DFT results

PBEsol+DMFT at 600 K, paramagnetic run on hexagonal Rb₂LiMoCl₆ (P6̄m2, #187), double counting: following, kelvin: 600 finished: gap of the paramagnet by DMFT = 1.0 eV, paramagnet's largest lasting local moment along one axis by DMFT = 2.7 μB, largest instantaneous local moment along one axis by DMFT = 2.94 μB